DFT results

With r2SCAN on r2SCAN+rVV10 geometries, we obtain for a surface Y atom (bonded to 5 O, and to O of the adsorbate; 0.8 Å below the adsorbate-free surface's top heavy atom) beside reacted acetylacetone (enol) (split into C5H7O2 (on Y) and H (on O)) on bare bixbyite Y2O3(111) (coverage 0.52 per nm²) (remark: other products may be lower) a Bader atomic charge q(Y) in the electronic ground state of 2.22 e and a Bader charge of Y with the core hole (hole charge included) of 2.54 e.